C22H28K2O14 (P-1) by r²SCAN+rVV10 → field gradient Vzz (K) 2.45 ×10²¹ V/m², field gradient's asymmetry (K) 0.19, quadrupole coupling size (K) 3.58 MHz, highest NQR line (K) 1.80 MHz
Tl2GeCl2F4 (C2/m) by r²SCAN+rVV10 → field gradient Vzz (Tl) 7.03 ×10²¹ V/m², field gradient's asymmetry (Tl) 0.62, field gradient Vzz (Ge) 7.12 ×10²¹ V/m², field gradient's asymmetry (Ge) 0.11, quadrupole coupling size (Ge) 33.8 MHz, highest NQR line (Ge) 5.62 MHz
ordered Hf0.5Zr0.5Ni3 (P63/mmc, #194) by r2SCAN → field gradient Vzz (Hf) -4.55 ×10²¹ V/m², field gradient's asymmetry (Hf) 0.00, quadrupole coupling size (Hf) 371 MHz, highest NQR line (Hf) 79.4 MHz, field gradient Vzz (Zr) 0.04 ×10²¹ V/m²
CaAg3F6 (Cmmm) by r2SCAN → field gradient Vzz (Ca) 2.53 ×10²¹ V/m², field gradient's asymmetry (Ca) 0.94, quadrupole coupling size (Ca) 2.50 MHz, highest NQR line (Ca) 0.485 MHz
IrMgSc (P-62m, #189) by r2SCAN → field gradient Vzz (Sc) 1.50 ×10²¹ V/m², field gradient's asymmetry (Sc) 0.08, quadrupole coupling size (Sc) 7.98 MHz, highest NQR line (Sc) 1.71 MHz, field gradient Vzz (Mg) -0.91 ×10²¹ V/m², field gradient's asymmetry (Mg) 0.10
Y3Pd2Cu4 (C2/m) by r2SCAN → field gradient Vzz (Pd) 7.80 ×10²¹ V/m², field gradient's asymmetry (Pd) 0.64, quadrupole coupling size (Pd) 124 MHz, highest NQR line (Pd) 35.0 MHz
Cs2NaSb2Tl (Ibam, #72) by r²SCAN+rVV10 → field gradient Vzz (Cs) -3.64 ×10²¹ V/m², field gradient's asymmetry (Cs) 0.20, quadrupole coupling size (Cs) 0.302 MHz, highest NQR line (Cs) 0.064 MHz, field gradient Vzz (Na) 0.62 ×10²¹ V/m², field gradient's asymmetry (Na) 0.53
CoMn3Na3S8 (R-3m, #166) by r2SCAN → field gradient Vzz (Na) -0.79 ×10²¹ V/m², field gradient's asymmetry (Na) 0.32, quadrupole coupling size (Na) 1.99 MHz, highest NQR line (Na) 1.01 MHz, field gradient Vzz (Co) -0.47 ×10²¹ V/m², field gradient's asymmetry (Co) 0.18
Sr2CeSnO6 (P21/c) by r2SCAN → field gradient Vzz (Sn) 1.19 ×10²¹ V/m², field gradient's asymmetry (Sn) 0.70
AsHf2Ni (P21/m, #11) by r2SCAN → field gradient Vzz (Ni) -4.78 ×10²¹ V/m², field gradient's asymmetry (Ni) 0.20, quadrupole coupling size (Ni) 18.7 MHz, highest NQR line (Ni) 9.43 MHz, field gradient Vzz (As) 2.06 ×10²¹ V/m², field gradient's asymmetry (As) 0.08
NiTi2Zn (Pmma, #51) by r2SCAN → field gradient Vzz (Ti) 0.49 ×10²¹ V/m², field gradient's asymmetry (Ti) 0.29, quadrupole coupling size (Ti) 2.91 MHz, highest NQR line (Ti) 0.619 MHz, field gradient Vzz (Ni) -1.37 ×10²¹ V/m², field gradient's asymmetry (Ni) 0.18
Mg6CuGa (I4/mmm) by r2SCAN → field gradient Vzz (Cu) 0.55 ×10²¹ V/m², field gradient's asymmetry (Cu) 0.00, quadrupole coupling size (Cu) 2.92 MHz, highest NQR line (Cu) 1.46 MHz, field gradient Vzz (Ga) -0.42 ×10²¹ V/m², field gradient's asymmetry (Ga) 0.00
GeRb2Te4U (P2/m, #10) by r²SCAN+rVV10 → field gradient Vzz (Ge) 2.29 ×10²¹ V/m², field gradient's asymmetry (Ge) 0.58, quadrupole coupling size (Ge) 10.9 MHz, highest NQR line (Ge) 1.76 MHz
CaLaMg14 (P-6m2, #187) by r2SCAN → field gradient Vzz (Ca) 1.18 ×10²¹ V/m², field gradient's asymmetry (Ca) 0.00, quadrupole coupling size (Ca) 1.17 MHz, highest NQR line (Ca) 0.250 MHz, field gradient Vzz (La) 3.83 ×10²¹ V/m², field gradient's asymmetry (La) 0.00
MgSi4Sr2Zn3 (P-4m2, #115) by r2SCAN → field gradient Vzz (Sr) 2.63 ×10²¹ V/m², field gradient's asymmetry (Sr) 0.37, quadrupole coupling size (Sr) 19.4 MHz, highest NQR line (Sr) 3.20 MHz, field gradient Vzz (Mg) -0.89 ×10²¹ V/m², field gradient's asymmetry (Mg) 0.00
BRh3Sn (P4/mbm, #127) by r2SCAN → field gradient Vzz (Sn) 20.1 ×10²¹ V/m², field gradient's asymmetry (Sn) 0.16, field gradient Vzz (B) 0.26 ×10²¹ V/m², field gradient's asymmetry (B) 0.00, quadrupole coupling size (B) 0.251 MHz, highest NQR line (B) 0.126 MHz